| Crystal | Space group | Method | Remark | K$_0$ [GPa] |
|---|---|---|---|---|
| CaVMnP$_2$ | I$\bar{4}$m2 | rVV10 | doubtful: it relaxed to a cell whose proportions differ from the given one's by over 8% | 68 |